First-principles data

Task: estimate the PBEsol on HSE06 geometries result for Cl(O)–Y(Zr) in monoclinic ZrO₂ (charge -1, spin 1/2, on the O site with 3 Zr at a mean 2.09 Å, about C1 symmetry, nucleus: O with 4 Zr at 2.15 to 2.29 Å, 3.76 Å from the atom with the most spin).
Answer: ¹⁷O A_iso 0.03 MHz, ¹⁷O dipolar hyperfine coupling T (A∥ = a_iso + 2T) -2.52 MHz, ¹⁷O CQ -0.40 MHz and spin-up minus spin-down electron count in the atom's Voronoi cell 0.024 electrons